Crystal & Theory & Remark & Result \\
\hline
ML MoTe2/Re(0001) & r²SCAN+rVV10 with HSE06 band edges & this method failed a lab check: a barrier's change between two contacts, against spectra & n-type barrier height 0.59 eV; p-type barrier height 0.786 eV \\
orthorhombic Ag3Sn(100)/cubic RbMnF3(111) interface & r²SCAN+rVV10 with HSE06 band edges & this method failed a lab check: a barrier's change between two metals on one substrate & n-type barrier height 3.05 eV; p-type barrier height 2.44 eV \\
CuAl/AlN(000-1) interface & r²SCAN with HSE06 band edges & this method failed its lab check & n-type barrier height 2.34 eV; p-type barrier height 3.27 eV \\
TiAl3/AlN(10-10) interface & r²SCAN with HSE06 band edges & this method failed its lab check & n-type barrier height 2.55 eV; p-type barrier height 3.06 eV \\
Au(111)–GeO2(110) (rutile type) interface & r²SCAN+rVV10 with HSE06 band edges & - & n-type barrier height 0.57 eV \\
RhTe/ZnO(0001) interface & r²SCAN with HSE06 band edges & this method failed its lab check & n-type barrier height -0.51 eV; p-type barrier height 3.01 eV \\
ML MoTe2/Pd(110) & r²SCAN+rVV10 with HSE06 band edges & this method failed a lab check: a barrier's change between two contacts, against spectra & n-type barrier height 0.838 eV; p-type barrier height 0.538 eV \\
cubic MgAg(100)/cubic GaSb(110) interface & r²SCAN+rVV10 with HSE06 band edges & this method failed a lab check: a barrier's change between two metals on one substrate & n-type barrier height 0.55 eV; p-type barrier height 0.06 eV \\
cubic TiC(100)/tetragonal ZrO2(100) interface & r²SCAN+rVV10 with HSE06 band edges & this method failed a lab check: a barrier's change between two metals on one substrate & n-type barrier height 2.30 eV; p-type barrier height 3.39 eV \\
Sr(001)–fluorite-type CaF2(111) interface & r²SCAN+rVV10 with HSE06 band edges & - & n-type barrier height 1.56 eV \\
tetragonal WSi2(001)/hexagonal BaNiO3(11-20) interface & r²SCAN+rVV10 with HSE06 band edges & this method failed a lab check: a barrier's change between two metals on one substrate & n-type barrier height 0.37 eV; p-type barrier height 2.83 eV \\
MAX-phase Zr2InN(0001)/trigonal Ho2O2Se(0001) interface & r²SCAN+rVV10 with HSE06 band edges & this method failed a lab check: a barrier's change between two metals on one substrate; 4f levels left out & n-type barrier height 0.31 eV; p-type barrier height 2.66 eV \\
Sc3Si5/3C-SiC(001) interface & r²SCAN with HSE06 band edges & this method failed its lab check & n-type barrier height -0.02 eV; p-type barrier height 2.25 eV \\
P-3m1 Ti2O(0001) on R-3m LaCuO2(01-12) & r²SCAN+rVV10 with HSE06 band edges & this method failed a lab check: a barrier's change between two metals on one substrate & n-type barrier height 0.85 eV; p-type barrier height 2.96 eV \\
PtCoO2/AlN(10-10) interface & r²SCAN with HSE06 band edges & this method failed its lab check & n-type barrier height 4.21 eV; p-type barrier height 1.40 eV \\
Y3Au2/SiGe(001) interface & r²SCAN with HSE06 band edges & this method failed its lab check & n-type barrier height 0.44 eV; p-type barrier height 0.60 eV \\